Simulation summary

NaGaIn2Br6 (R-3) / PET-MAD-S 1.6 (machine-learned potential) (remark: without LO-TO splitting) / highest-frequency Γ mode without LO–TO splitting: 180 cm⁻¹
ZrHfCa₂As₄ (P2/m) / PET-OMat-S (machine-learned potential) (remark: without LO-TO splitting) / highest-frequency Γ mode without LO–TO splitting: 223 cm⁻¹
Al₆Ga₂Fe (P6̄2m) / r2SCAN+SOC / total magnetic moment per atom: 0.0 Bohr magnetons per atom
Pt₂Ir (C2/m) / DFT-PBEsol / atomic volume: 15 A^3/atom